Simulation summary

At the r2SCAN+U level, Fe1 La2 Li1 O6 in R3̄, no. 148 shows a largest atomic magnetic moment of 2.65 Bohr magnetons, a saturation magnetisation μ_0M_s of 0.00 T and a FM stabilisation energy against the most favourable competing order of -9 meV per magnetic atom.

At the r²SCAN level, Co1 Hf3 Si3 in C2/m, no. 12 shows a largest atomic magnetic moment of 0.80 Bohr magnetons, a saturation magnetisation μ_0M_s of 0.00 T, an unsigned degree of spin polarisation at EF of 0.00 % and a FM stabilisation energy against the most favourable competing order of -12 meV per magnetic atom.

According to r²SCAN, Ba2 Ir3 O9 in P6̄2c, no. 190 (remark: the magnetic order is undecided) has a largest atomic magnetic moment of 0.49 Bohr magnetons and a saturation magnetisation μ_0M_s of 0.05 T.

According to r²SCAN, Be4 Cr1 N4 in P6₃mc, no. 186 has a largest atomic magnetic moment of 0.98 Bohr magnetons, a saturation magnetisation μ_0M_s of 0.00 T and a FM stabilisation energy against the most favourable competing order of -47 meV per magnetic atom.

According to r²SCAN, Mn3 Pd1 in Pmmm, no. 47 has a largest atomic magnetic moment of 3.96 Bohr magnetons, a saturation magnetisation μ_0M_s of 0.00 T, an unsigned degree of spin polarisation at EF of 0.00 % and a FM stabilisation energy against the most favourable competing order of -231 meV per magnetic atom.

According to r²SCAN, Nb8O7N9 in P1 (remark: the magnetic order is undecided) has a largest atomic magnetic moment of 0.57 Bohr magnetons and a saturation magnetisation μ_0M_s of 0.05 T.

According to r²SCAN, Gd1 O28 Sn3 V7 W1 in P1, no. 1 (remark: the magnetic order is undecided) has a largest atomic magnetic moment of 6.84 Bohr magnetons, a saturation magnetisation μ_0M_s of 0.12 T and a FM stabilisation energy against the most favourable competing order of 0.0 meV per magnetic atom.

At the r²SCAN level, H1 Li14 Mn1 O8 in Cm, no. 8 shows a largest atomic magnetic moment of 3.84 Bohr magnetons, a saturation magnetisation μ_0M_s of 0.00 T and a FM stabilisation energy against the most favourable competing order of -5 meV per magnetic atom.

At the r²SCAN level, FeCo47Si23B in Pm shows a largest atomic magnetic moment of 2.74 Bohr magnetons, a saturation magnetisation μ_0M_s of 0.62 T, an unsigned degree of spin polarisation at EF of 33 % and a FM stabilisation energy against the most favourable competing order of 7 meV per magnetic atom.

At the r²SCAN level, O32 Rh16 Sr5 in P2/m, no. 10 (remark: the magnetic order is undecided) shows a largest atomic magnetic moment of 0.18 Bohr magnetons, a saturation magnetisation μ_0M_s of 0.07 T, an unsigned degree of spin polarisation at EF of 56 % and a FM stabilisation energy against the most favourable competing order of 0.0 meV per magnetic atom.

At the r²SCAN level, MgFeAl2Cr2O8 in Imm2 shows a largest atomic magnetic moment of 3.23 Bohr magnetons, a saturation magnetisation μ_0M_s of 0.00 T and a FM stabilisation energy against the most favourable competing order of -37 meV per magnetic atom.

At the r²SCAN level, O1 V3 in P4/nmm, no. 129 shows a largest atomic magnetic moment of 1.68 Bohr magnetons, a saturation magnetisation μ_0M_s of 0.00 T and an unsigned degree of spin polarisation at EF of 0.00 %.